[r2SCAN] Nb₃TaN₄ [P6̄]: ΔEf = -1.35 eV per atom
[r2SCAN] Mn₃MoSm₂Ge₄ [Pm], (111̄)-oriented surface: surface energy = 0.96 J/m²
[r2SCAN+rVV10] Au₂MgS₂ [P3₁21]: volume = 21.9 Å³ per atom
[r2SCAN] AlInSr₂O₅ [P2₁/c]: ΔEf = -2.82 eV per atom